Simulation summary

| compound | symmetry | case | theory | remark | substitution energy [eV] |
|---|---|---|---|---|---|
| InCuY4 | P21/m | strontium atom occupying an yttrium lattice site (12-fold site), 1-in-16 replacement | r2SCAN | - | 0.49 |
| Sn2Ni9W | P4/mmm | cadmium atom occupying a tin lattice site, 1-in-8 replacement | PBEsol | - | 0.57 |
| CoFe2Sr3O9 | P-3m1 | potassium atom occupying a strontium lattice site (site 2 of 2), 1-in-9 replacement | HSE06 | doubtful: it includes the strain energy of another functional's geometry | 4.47 |
| Co2B | I4/mcm | N substituting for B, 1 in 8 | HSE06 | doubtful: the cell isn't fully relaxed | 1.85 |